First-principles data

Ca$_3$Pd$_7$As$_4$ [C2/m], (112) slab
functional: r²SCAN
work function: 4.09 eV

HfV$_2$O$_6$ [Pbcn]
functional: r2SCAN+U
average volume per atom: 10.2 A^3/atom